Simulation summary

Ta3NbO10 (space group Amm2), -3.6% biaxial strain in the (001) plane, other dimensions held / PBE / conduction-band effective mass 1.30 m0
HfZrNbN₃ (space group No. 156), +1.5% biaxial strain in the (0001) plane, other dimensions held / PET-OMat-S (machine-learned potential) / elastic strain energy 8.930 meV atom⁻¹ / half-trace of the in-plane stress tensor (compression negative) 7.954 GPa
PbZnSe2 (space group P63mc) / PBEsol / cell volume per atom 29.0 Å^3/atom
Cr2F5 (space group C2/c), -2.25% uniaxial strain along [010] / PBE / net magnetization 1.00 Bohr magnetons per atom
W₂Se₃Te (space group No. 164), P-3m1 order with 20% unlike pairs / LDA / theoretical electronic band gap 0.42 eV
wurtzite cadmium sulphide (space group No. 186) / PBE / lowest zone-center optical phonon frequency (negative if imaginary) 43.41 1/cm
TiCoCuAl (space group No. 99), +0.8% biaxial strain in the (001) plane / PET-OMat-S (machine-learned potential) / elastic strain energy 0.620 meV atom⁻¹ / half-trace of the in-plane stress tensor (compression negative) 0.912 GPa
InGaS₂, two-dimensional (2D) nanosheet / r²SCAN+rVV10 (remark: doubtful) / electron affinity χ 4.27 eV
Ir2FeSn (space group Fm-3m) / PET-OMat-S (machine-learned potential) / enthalpy of formation 0.06 eV atom⁻¹
WS2 (space group P63/mmc), +1% biaxial strain in the (0001) plane / GFN1-xTB (tight binding) / lowest zone-center optical phonon frequency (negative if imaginary) 22.48 1/cm
AgRu (space group P-6m2) / AM05 / net magnetization 0.00 Bohr magnetons per atom
ScInN2 (space group P4/mmm) / PBE (remark: doubtful) / average electronic part of the relative permittivity 11.94